DFT results

## InGaZnO4 (P2/m, #10), point defect V_Zn, cation-ordered structure, total magnetic moment 1 μB for q = +1 and 0 μB for q = 0
HISS results
remark: one charge is never the lowest (negative U); such values missed their lab check
vertical photoluminescence energy for electron capture at charge +1: 0.49 eV
E_opt (vertical), electron photoionization to the conduction band from charge 0: 3.78 eV
vertical luminescence energy for valence-band hole capture, initial defect charge 0: 0.26 eV
vertical photoionization energy for hole emission from charge state +1: 3.55 eV

## monoclinic ZrO2 (P21/c, #14), point defect F_i, total magnetic moment 1 μB for q = 0 and 0 μB for q = -1, metastable configuration at q = 0
HISS results
remark: the host also self-traps holes; such values missed their lab check
vertical luminescence energy for valence-band hole capture, initial defect charge -1: 0.14 eV
vertical photoionization energy for hole emission from charge state 0: 3.50 eV

## monoclinic HfO2, point defect Ta_i, overall spin moment 1 μB when the defect charge is +2, 0 μB when it is +1
HSE06 results
remark: such energies were too low in their lab check
vertical photoluminescence energy for electron capture at charge +2: 0.86 eV
E_opt (vertical), electron photoionization to the conduction band from charge +1: 2.36 eV

## Ge, point defect Pt_Ge, overall spin moment 0 μB when the defect charge is 0, 1 μB when it is -1
HSE06 results
remark: the spin is unsure; such energies were too low in their lab check
vertical photoluminescence energy for electron capture at charge 0: 0.20 eV
E_opt (vertical), electron photoionization to the conduction band from charge -1: 0.46 eV
vertical luminescence energy for valence-band hole capture, initial defect charge -1: 0.34 eV
vertical photoionization energy for hole emission from charge state 0: 0.59 eV

## beta-Ga2O3, point defect Li_Ga, 4-fold O-coordinated Ga site, mean distance 1.84 Å, total magnetic moment 3 μB for q = +1 and 2 μB for q = 0, metastable configuration for q = 0
r²SCAN results
remark: the spin is unsure; such energies were too low in their lab check
vertical photoluminescence energy for electron capture at charge +1: 2.07 eV

## beta-Si3N4, point defect V_Si, overall spin moment 0 μB when the defect charge is -2, 1 μB when it is -3
DD-r2SCAN results
remark: a lower electronic state was found; such values missed their lab check
vertical photoluminescence energy for electron capture at charge -2: 0.28 eV
E_opt (vertical), electron photoionization to the conduction band from charge -3: 6.09 eV
vertical luminescence energy for valence-band hole capture, initial defect charge -3: 0.86 eV
vertical photoionization energy for hole emission from charge state -2: 6.67 eV

## GaN, V_N–Ca_Ga, overall spin moment 1 μB when the defect charge is +1, 0 μB when it is 0
HSE06 results
remark: such energies were too low in their lab check
vertical photoluminescence energy for electron capture at charge +1: 1.32 eV
E_opt (vertical), electron photoionization to the conduction band from charge 0: 3.13 eV
vertical luminescence energy for valence-band hole capture, initial defect charge 0: 0.08 eV
vertical photoionization energy for hole emission from charge state +1: 1.90 eV

## cubic In2O3, point defect V_In, 6-fold O-coordinated In site, mean distance 2.19 Å, total magnetic moment 2 μB for q = +1 and 1 μB for q = 0
HISS results
remark: the same atoms are lower as another defect; such values missed their lab check
vertical photoluminescence energy for electron capture at charge +1: 0.91 eV
E_opt (vertical), electron photoionization to the conduction band from charge 0: 3.37 eV

## 4H-SiC (P63mc), interstitial Ir, net spin 1 μB at charge +2 and 0 μB at charge +1, in a metastable form at charge +2
r²SCAN results
remark: one charge is never the lowest (negative U); such energies were too low in their lab check
vertical photoluminescence energy for electron capture at charge +2: 2.20 eV
vertical photoionization energy for hole emission from charge state +2: 0.41 eV

## α-Al2O3 (R-3c), interstitial C, net spin 1 μB at charge +3 and 0 μB at charge +2
HISS results
remark: the same atoms are lower as another defect; such values missed their lab check
vertical photoluminescence energy for electron capture at charge +3: 3.46 eV
E_opt (vertical), electron photoionization to the conduction band from charge +2: 9.02 eV
vertical luminescence energy for valence-band hole capture, initial defect charge +2: 0.42 eV
vertical photoionization energy for hole emission from charge state +3: 5.99 eV

## CuAu-I ordered In₀.₅Ga₀.₅As, technetium at the gallium position, net spin 1 μB at charge +1 and 0 μB at charge 0
HISS results
remark: such values missed their lab check
vertical photoluminescence energy for electron capture at charge +1: 0.57 eV
E_opt (vertical), electron photoionization to the conduction band from charge 0: 0.74 eV
vertical luminescence energy for valence-band hole capture, initial defect charge 0: 0.21 eV
vertical photoionization energy for hole emission from charge state +1: 0.38 eV

## diamond cubic Si (Fd-3m), Au on Si's site next to Sb on Si's site, net spin 1 μB at charge +1 and 2 μB at charge 0
HISS results
remark: the spin is unsure; such values missed their lab check
vertical photoluminescence energy for electron capture at charge +1: 0.91 eV
E_opt (vertical), electron photoionization to the conduction band from charge 0: 1.18 eV
vertical luminescence energy for valence-band hole capture, initial defect charge 0: 0.24 eV
vertical photoionization energy for hole emission from charge state +1: 0.51 eV

## AlN, V_Al–Y_Al, total magnetic moment 2 μB for q = -1 and 1 μB for q = -2, metastable configuration at q = -1
HISS results
remark: such values missed their lab check
vertical photoluminescence energy for electron capture at charge -1: 3.02 eV
E_opt (vertical), electron photoionization to the conduction band from charge -2: 4.82 eV
vertical luminescence energy for valence-band hole capture, initial defect charge -2: 1.80 eV
vertical photoionization energy for hole emission from charge state -1: 3.59 eV

## zinc-blende GaP (F-43m), O on P's site next to Zn on Ga's site, net spin 0 μB at charge 0 and 1 μB at charge -1
r²SCAN results
remark: one charge is never the lowest (negative U); such energies were too low in their lab check
vertical photoluminescence energy for electron capture at charge 0: 0.09 eV
E_opt (vertical), electron photoionization to the conduction band from charge -1: 0.85 eV
vertical luminescence energy for valence-band hole capture, initial defect charge -1: 1.00 eV
vertical photoionization energy for hole emission from charge state 0: 1.75 eV

## HfZrO4 (Pc, #7), point defect Ga_Hf, total magnetic moment 2 μB for q = +1 and 1 μB for q = 0, metastable configuration at q = +1
HISS results
remark: the same atoms are lower as another defect; such values missed their lab check
vertical photoluminescence energy for electron capture at charge +1: 4.09 eV

## ZnO, point defect Mn_Zn, overall spin moment 3 μB when the defect charge is +2, 4 μB when it is +1
r²SCAN results
remark: one charge would lose its carrier to a band; such energies were too low in their lab check
vertical photoluminescence energy for electron capture at charge +2: 0.47 eV
vertical photoionization energy for hole emission from charge state +2: 0.79 eV